DFT results

subsurface interstitial N under the Al-terminated NiAl(100) surface, the most weakly bound atom of an adsorbed layer of 4.5 N atoms/nm² (3 per cell), with the others left on the surface, most stable site 2.15 to 4.3 Å deep | rev-vdW-DF2 (remark: this method missed its lab check on pure metals) | energy difference ΔE with respect to N at the surface adsorption site 2.34 eV
interstitial nitrogen just below the ruthenium (10-10) surface, N coverage 10.1 atoms/nm² (7 per cell), most weakly bound atom at its most stable subsurface site within 2.15 Å of the surface, the rest staying adsorbed | RPBE on rescaled rev-vdW-DF2 geometries (remark: the same calculation in rev-vdW-DF2 missed its lab check on pure metals; metastable, as a structure with another adatom moved lies lower; reference state: metastable, as a structure with two adatoms bonded lies lower) | energy difference ΔE with respect to N at the surface adsorption site 0.56 eV